HgCd3Se2Te2 (space group #160); r²SCAN; density: 6.145 g/cm³; mean distance to the nearest neighbour: 2.712 Å; lattice constant a: 4.499 Å; lattice constant c: 43.99 Å; mean distance from the Cd site to its 4 nearest neighbours: 2.750 Å
zirconium monogermanide (ZrGe) (space group #194), starting prototype: NiAs; r²SCAN; density: 6.337 g/cm³; mean distance to the nearest neighbour: 2.783 Å; lattice constant a: 3.824 Å; lattice constant c: 6.780 Å; shortest distance from Zr to another atom: 2.783 Å
disodium hexachlorostannate (Na2SnCl6) (space group #225); r²SCAN; density: 2.651 g/cm³; mean distance to the nearest neighbour: 2.662 Å; lattice constant a: 9.815 Å; mean distance from the Na site to its 12 nearest neighbours: 3.470 Å
Zn2CdHg2Se2Te3 (space group #1), ordered, space group P1, 59% unlike pairs; PBEsol; density: 6.728 g/cm³; mean distance to the nearest neighbour: 2.580 Å; lattice constant a: 7.528 Å; lattice constant b: 8.754 Å; lattice constant c: 9.739 Å
CoMn (space group P3m1); PBEsol; density: 9.279 g/cm³; mean distance to the nearest neighbour: 2.413 Å; lattice constant a: 2.443 Å; lattice constant c: 7.883 Å; mean distance from the Mn site to its 12 nearest neighbours: 2.428 Å
V3Mn3Sb2 (space group R32); r²SCAN (remark: doubtful: a missing or small moment may come from starting with too little spin, or none); density: 8.508 g/cm³; mean distance to the nearest neighbour: 2.453 Å; lattice constant a: 6.766 Å; lattice constant c: 8.287 Å; mean distance from the Mn site to its 14 nearest neighbours: 2.788 Å
LaCu6As2 (space group #123); r²SCAN; density: 7.960 g/cm³; mean distance to the nearest neighbour: 2.529 Å; lattice constant a: 3.998 Å; lattice constant c: 8.745 Å; mean distance from the La site to its 16 nearest neighbours: 3.353 Å
SnPd4In (space group #65); r²SCAN; density: 10.97 g/cm³; mean distance to the nearest neighbour: 2.766 Å; lattice constant a: 4.735 Å; lattice constant b: 8.902 Å; lattice constant c: 4.732 Å; mean distance from the Sn site to its 12 nearest neighbours: 2.905 Å
W3PtS6Se2 (space group #156); r²SCAN+rVV10; density: 7.886 g/cm³; mean distance to the nearest neighbour: 2.434 Å; lattice constant a: 3.343 Å; lattice constant c: 23.86 Å; mean distance from the W site to its 6 nearest neighbours: 2.454 Å
NaAu3HfTe4 (space group #215), biaxially strained by +3.6% in the (001) plane; HSE06; density: 7.441 g/cm³; mean distance to the nearest neighbour: 2.791 Å; shortest distance from Te to its first shell of neighbours: 2.725 Å; longest distance from Te to its first shell of neighbours: 3.019 Å; strain normal to the (001) plane: -3.648 %
In4Al3NSb6 (space group #160); r²SCAN; density: 5.111 g/cm³; mean distance to the nearest neighbour: 2.606 Å; lattice constant a: 4.376 Å; lattice constant c: 75.51 Å; mean distance from the Sb site to its 4 nearest neighbours: 2.731 Å
ReRu3Co2 (space group Amm2); r²SCAN; density: 13.33 g/cm³; mean distance to the nearest neighbour: 2.576 Å; lattice constant a: 4.164 Å; lattice constant b: 2.657 Å; lattice constant c: 13.68 Å; mean distance from the Re site to its 12 nearest neighbours: 2.608 Å
Mg2SnSiN4 (space group #39); HSE06; density: 4.293 g/cm³; mean distance to the nearest neighbour: 1.857 Å; lattice constant a: 6.665 Å; lattice constant b: 6.630 Å; lattice constant c: 8.803 Å
Ta2TiO6 (space group #12), ordered, space group C2/m, 33% unlike pairs; r²SCAN; density: 8.157 g/cm³; mean distance to the nearest neighbour: 1.986 Å; lattice constant a: 9.080 Å; lattice constant b: 6.737 Å; lattice constant c: 7.481 Å; β of the conventional cell: 115.8 °
Zn2LaSi2 (space group P4/mmm); r²SCAN; density: 5.782 g/cm³; mean distance to the nearest neighbour: 2.599 Å; lattice constant a: 4.143 Å; lattice constant c: 5.453 Å; mean distance from the Zn site to its 8 nearest neighbours: 2.762 Å
Ti2Nb3Cu5 (space group #123); r²SCAN; density: 7.931 g/cm³; mean distance to the nearest neighbour: 2.708 Å; lattice constant a: 2.746 Å; lattice constant c: 19.21 Å; mean distance from the Cu site to its 14 nearest neighbours: 2.890 Å
In2Al3BN6 (space group #146); PBEsol; density: 4.860 g/cm³; mean distance to the nearest neighbour: 1.778 Å; lattice constant a: 5.439 Å; lattice constant c: 16.22 Å; mean distance from the In site to its 4 nearest neighbours: 2.144 Å
CsKCa2Sb2 (space group #99); HSE06; density: 3.281 g/cm³; mean distance to the nearest neighbour: 3.377 Å; lattice constant a: 5.407 Å; lattice constant c: 8.583 Å; mean distance from the Sb site to its 4 nearest neighbours: 3.175 Å
La4AgSe7 (space group C2/m); r²SCAN; density: 5.897 g/cm³; mean distance to the nearest neighbour: 2.815 Å; lattice constant a: 15.81 Å; lattice constant b: 5.116 Å; lattice constant c: 11.01 Å; β of the conventional cell: 129.7 °
Sc6CoNi (space group #65); PBEsol; density: 4.134 g/cm³; mean distance to the nearest neighbour: 2.792 Å
CsPo (space group #194); r²SCAN; density: 5.027 g/cm³; mean distance to the nearest neighbour: 3.642 Å; lattice constant a: 6.288 Å; lattice constant c: 6.595 Å; shortest distance from Cs to another atom: 3.987 Å
Sc4PAsBi2 (space group #74), ordered, space group C2/m, 62% unlike pairs; r²SCAN; density: 6.264 g/cm³; mean distance to the nearest neighbour: 2.787 Å; lattice constant a: 8.018 Å; lattice constant b: 11.43 Å; lattice constant c: 8.145 Å
La4Bi3Te (space group Cmmm); r²SCAN; density: 7.500 g/cm³; mean distance to the nearest neighbour: 3.300 Å
BaK2GeSSe3 (space group #1); HSE06; density: 3.772 g/cm³; mean distance to the nearest neighbour: 2.622 Å; lattice constant a: 6.488 Å; lattice constant b: 6.495 Å; lattice constant c: 7.189 Å; mean distance from the K site to its 5 nearest neighbours: 3.318 Å